First-principles data

Cu₂ZnPbS₄ (space group I4̄2m)
functional: r²SCAN
min. optical phonon freq. at Γ (imag. as negative): 69.75 cm⁻¹

K₂PdS₂ (space group Cmc2₁)
functional: r2SCAN+rVV10
V/N: 24.4 Å^3/atom

InGa₂AlP₄ (space group P4̄2m), (001) biaxial strain, ε = +1%
functional: MS2
energy difference ΔE with respect to the unstrained lattice: 1.634 meV atom⁻¹
mean biaxial stress (tension positive): 1.248 GPa

HgCd₅S₄Te₂ (space group R3)
functional: HSE06
min. optical phonon freq. at Γ (imag. as negative): 33.40 cm⁻¹

InTaSe₄ (space group P2/c), uniaxial [100] strain of +2%, laterally clamped
functional: PBEsol
near-Fermi-level density of states (DOS, window half-width ≈ 0.4 eV): 0.223 states/eV per atom
energy difference ΔE with respect to the unstrained lattice: 2.279 meV atom⁻¹
uniaxial stress σ (positive in tension): 1.493 GPa

PbMgSnS₃ (space group Imm2)
functional: PBEsol
remark: doubtful: the gap is so narrow that the bands may be inverted
harmonic mean of the directional hole effective masses: 0.308 m_e

Mg₃Sc₄Ir (space group P4/mmm)
functional: PBEsol+SOC
near-Fermi-level density of states (DOS, window half-width ≈ 0.2 eV): 0.950 states/eV per atom

Bi₄SeTe₅ (space group R3̄m), -0.8% uniaxial strain parallel to [11̄00]
functional: rVV10
energy difference ΔE with respect to the unstrained lattice: 0.333 meV atom⁻¹
uniaxial stress σ (positive in tension): -0.379 GPa